Calculated properties

DFT (PBEsol) run on TaW (space group Cmmm), (100) surface, 8.0-Å-thick slab finished: density of states within about 0.2 eV of the Fermi level = 0.987 states/eV per atom
DFT (PBEsol) run on Al3As2Sb (space group P3m1), neutral Al vacancy (next to 3 As and 1 Sb), 54-atom supercell, referenced to the pure elements (remark: doubtful) finished: formation energy = 2.9 eV